formula & space group & system & theory & remark & result & experiment \\
\hline
ZnHfO$_3$ & No. 148 & - & mTASK & - & calculated smallest direct gap 6.083 eV & - \\
Cs2SrF4 & I4/mmm & - & HSE06 hybrid DFT & - & calculated smallest direct gap 7.716 eV & - \\
SnBi$_2$ZrO$_6$ & No. 146 & +4.5% [0001]/[1-100] shear strain & DFT (PBEsol) & - & calculated smallest direct gap 1.737 eV & - \\
C$_{16}$H$_{10}$HgN$_4$O$_2$ & No. 2 & at 4.5 gigapascals & r2SCAN+D3(BJ) & - & calculated smallest direct gap 1.596 eV & - \\
wurtzite cadmium(II) selenide & - & +2.4% axial strain in the [1-100] direction & DD-r2SCANH & - & calculated smallest direct gap 1.855 eV & unstrained CdSe (P63mc): band gap 1.73 eV (bulk) \\
NaYSSe & No. 160 & +4.5% [0001]/[1-100] shear strain & DD-r2SCANH & - & calculated smallest direct gap 4.332 eV; median energy of the optical transitions 7.480 eV & - \\
K2TeBrCl5 & I4mm & +2.4% uniaxial strain along [100], other dimensions held & HSE06 hybrid DFT & doubtful: this method may have relaxed the cell to another structure than the given one & calculated smallest direct gap 3.428 eV; energy relative to the unstrained cell 0.113 meV/atom; uniaxial stress, positive in tension 0.276 GPa & - \\
SbSeO & No. 139 & - & sX-LDA & - & calculated smallest direct gap 0.403 eV & - \\
Cs$_2$NaYbF$_6$ & No. 225 & - & HSE06 hybrid DFT & 4f levels left out & calculated smallest direct gap 9.171 eV & - \\
Al$_3$InN$_4$ & No. 221 & - & HSE06 hybrid DFT & - & calculated smallest direct gap 4.538 eV; median energy of the optical transitions 9.342 eV & - \\
ZrSe$_2$O$_6$ & No. 164 & biaxially strained by +3% in the (0001) plane, cell otherwise fixed & SCAN+rVV10 & - & calculated smallest direct gap 4.310 eV & - \\
Pb$_3$Zn$_2$Se$_2$Te$_3$ & No. 71 & - & HSE06 hybrid DFT & - & calculated smallest direct gap 1.134 eV & - \\
moissanite-6H (carborundum) & - & initial space group P63mc & GW (G₀W₀@r2SCAN) & - & calculated smallest direct gap 4.299 eV & SiC (cubic, F-43m): smallest direct gap 6.0 eV (300 K) \\
Hf$_4$TiSSe$_9$ & No. 156 & - & r2SCANh & - & calculated smallest direct gap 0.806 eV & - \\
Mg$_4$ZnSeTe$_4$ & No. 8 & - & optB88-vdW+U & - & calculated smallest direct gap 2.049 eV & - \\
calcium dihydride & No. 225 & (001) plane strained biaxially by -1% & r2SCAN meta-GGA & - & calculated smallest direct gap 3.404 eV & - \\